monoclinic Y2Pd3Ag2 (C2/m) was studied in r2SCAN, where its ρ × λ (worst axis) equals 24.0 ×10⁻¹⁶ Ω m².

Within r2SCAN+rVV10, orthorhombic Au2BiSb (Pmmn) is found to have a ρ × λ (worst axis) of 13.3 ×10⁻¹⁶ Ω m².

rhombohedral Cu2Sn3 (R-3c) was studied in r2SCAN, where its ρ × λ (worst axis) equals 13.5 ×10⁻¹⁶ Ω m².

monoclinic CuCrHfS4 (P21/m) was studied in r2SCAN, where its ρ × λ (worst axis) equals 609 ×10⁻¹⁶ Ω m² and its spin polarization of the current equals 13 %.